DFT results

Experimentally, unstrained NiSeO3 (perovskite, Pnma) has an ordered moment of 2.11 μB (for Ni, 2.3 K, neutron powder diffraction). According to PBEsol+U, NiSeO3 [Pnma, orthorhombic] ((001) in-plane biaxial strain of -4.5%) (remark: not the ground state) has a maximum local spin moment of 1.747 μB.